Computed values

Compound	System	Theory	Remark	Quadrupole coupling C_Q of ¹⁷O [MHz]
InGaZnO$_{4}$ (amorphous, quench rate = 3 K/ps)	O atom (bonded to 2 In and 1 Ga at 1.85 to 2.20 Å), defect-free, quenched sample 4	r2SCAN with semicore states	such values missed their lab check; a learned potential made the glass	5.29